formula, space group, system, theory, remark, result
GeZr2C3, P3m1, -, DFT-PBEsol, doubtful, mean electronic dielectric constant ε_∞ 17.58; direction-averaged n(0) 4.192
CsCdP, P-6m2, -, HLE16, doubtful, mean electronic dielectric constant ε_∞ 6.783; direction-averaged n(0) 2.604
Mg3Al2O6, R3m, -, AK13, -, mean electronic dielectric constant ε_∞ 2.718; direction-averaged n(0) 1.649; linear birefringence (e-ray index minus o-ray index) -0.030
KAuCl2, C2/m, -, HLE16, -, mean electronic dielectric constant ε_∞ 1.998; direction-averaged n(0) 1.414
RbScTe2, P63/mmc, -, DFT-PBEsol, doubtful, mean electronic dielectric constant ε_∞ 8.480; directionally averaged lattice thermal conductivity κ_L at room temperature 2.490 W/m-K; lattice thermal conductivity perpendicular to the c axis at room temperature 2.728 W/m-K; phonon thermal conductivity along the c-axis at room temperature 2.013 W/m-K; directionally averaged lattice thermal conductivity at room temperature without isotope scattering 2.518 W/m-K; direction-averaged n(0) 2.912
Cs3Rb3Zn2HgTe3, Imm2, -, DFT-r2SCAN, -, mean electronic dielectric constant ε_∞ 5.655; direction-averaged n(0) 2.378
BaSrTa2N2O4, I4mm, -, HLE16, -, mean electronic dielectric constant ε_∞ 5.302; direction-averaged n(0) 2.303
MgCdZn4O6, Pmm2, -, DFT-PBEsol, doubtful, mean electronic dielectric constant ε_∞ 5.526; directionally averaged lattice thermal conductivity κ_L at room temperature 13.73 W/m-K; directionally averaged lattice thermal conductivity at room temperature without isotope scattering 14.60 W/m-K; direction-averaged n(0) 2.351
Ca2AlGaTa2O10, C2, -, r2SCAN+D3(BJ), -, mean electronic dielectric constant ε_∞ 3.775; direction-averaged n(0) 1.943
Ba3P2O2Se6, P-3m1, "(0001) biaxial strain, ε = +0.75%", DFT-PBEsol, doubtful, mean electronic dielectric constant ε_∞ 5.459; direction-averaged n(0) 2.337
In3GaS4Te2, Cm, -, DFT-r2SCAN, -, mean electronic dielectric constant ε_∞ 5.468; direction-averaged n(0) 2.338
In2SiGeS6, Cm, -, r2SCAN+D3(BJ), -, mean electronic dielectric constant ε_∞ 6.616; direction-averaged n(0) 2.572
Rb2LiIrBr6, P-3m1, -, DFT-r2SCAN, -, mean electronic dielectric constant ε_∞ 3.281; direction-averaged n(0) 1.811
ordered In0.2Ga0.8P, R3m, uniaxial strain ε = -2% along [0001], DFT-PBEsol, doubtful, mean electronic dielectric constant ε_∞ 10.80; direction-averaged n(0) 3.286
Mg2Zn3CdSe2Te4, C2, -, DFT-r2SCAN, -, mean electronic dielectric constant ε_∞ 6.417; direction-averaged n(0) 2.533
SnPb3F4Br4, Cm, -, SOGGA, -, mean electronic dielectric constant ε_∞ 5.149; direction-averaged n(0) 2.269